Computed values

(2 0 1)-oriented Ba3F10Zr surface (Cmcm) by DFT (r2SCAN) -> surface energy 0.51 J/m²
Nb2S9 (P-1) by r²SCAN+rVV10 -> net moment 0.00 μB per atom
Cu2Er2Pb (Cmmm) by DFT (r2SCAN) -> ratio of the second-greatest to the greatest of the three principal plasma energies 0.56, share of sunlight that a flat surface absorbs 40 %, transmittance of daylight through a film 200 nm thick 0.00 %, plasmonic quality −ε1/ε2 at 555 nm 0.00, reflectance at 555 nm 46 %, contrast of the reflectance between polarisations at 555 nm 6 points
Ag2GeS3 (Cmc21) by r²SCAN+rVV10 -> net moment 0.00 μB per atom